{"formula": "La2Pt4NiGa3", "sg": "P-4m2", "case": "neutral Ni-on-Pt antisite (site 3 of 3), 30-atom cell", "xc": "DFT (PBEsol)", "density of states within about 0.4 eV of the Fermi energy [states/eV per atom]": 0.611}
{"formula": "RhAg8", "sg": "I4/mmm, no. 139", "xc": "DFT (PBEsol)", "c33 [GPa]": 161.0, "c44 [GPa]": 55.87, "highest Γ-point phonon frequency of the simulation cell [cm⁻¹]": 171.5, "Voigt-Reuss-Hill Poisson ratio ν_VRH": 0.369, "polycrystalline longitudinal sound velocity [km/s]": 4.074, "shear sound speed (polycrystalline) [km/s]": 1.854}
{"formula": "Nb2W5 (0001) surface", "sg": "R-3m, no. 166", "case": "6.4 Å film", "xc": "r²SCAN+SOC", "density of states within about 0.2 eV of the Fermi energy [states/eV per atom]": 0.997}
{"formula": "KAuSe", "sg": "Cmcm", "case": "(010) surface, 16.3 Å film", "xc": "optB86b-vdW", "calculated electronic band gap [eV]": 1.83}
{"formula": "MgPt5Pd2", "sg": "I4/mmm", "case": "(100) surface, 9.7 Å film", "xc": "r²SCAN+SOC", "remark": "doubtful: it includes the strain energy of another functional's geometry", "γ_surf [J/m^2]": 2.00}
{"formula": "L12 VNi3", "xc": "HSE06 hybrid DFT", "calculated electronic band gap [eV]": 0.00}
{"formula": "HfZrNi2Ge4", "sg": "P4mm, no. 99", "case": "W_Zr, 1 in 4", "xc": "r2SCAN meta-GGA", "ΔE_sub [eV]": 2.81}
{"formula": "CrB-type scandium monosilicide", "sg": "Cmcm, no. 63", "xc": "DFT-LDA", "density of states within about 0.2 eV of the Fermi energy [states/eV per atom]": 0.540, "mean Fermi speed [10⁵ m/s]": 4.148}
{"formula": "Pt7Ag5 (001) surface", "sg": "C2/m, no. 12", "case": "20.6 Å film", "xc": "r²SCAN+SOC", "density of states within about 0.2 eV of the Fermi energy [states/eV per atom]": 0.604}
{"formula": "MgCo2BiO6", "sg": "R3, no. 146", "case": "Co_Mg^{0}, 40-atom cell, from the pure elements", "xc": "DFT (PBEsol)", "remark": "doubtful", "formation energy E_f [eV]": 4.18}
{"formula": "MoW3Co2Ni8Cu2", "sg": "I4/mmm, no. 139", "xc": "DFT (PBEsol)", "D_calc [g/cm3]": 12.08, "avg. NN distance r_NN [Å]": 2.543, "a-axis length [Å]": 5.089, "c lattice constant [Å]": 14.45, "average bond length from W to its 12 closest atoms [Å]": 2.549, "average bond length from Mo to its 12 closest atoms [Å]": 2.545}
{"formula": "AuCu2Zn (110) surface", "sg": "Pmm2, no. 25", "case": "4.3 Å film", "xc": "DFT (PBEsol)", "remark": "doubtful", "density of states within about 0.2 eV of the Fermi energy [states/eV per atom]": 0.353}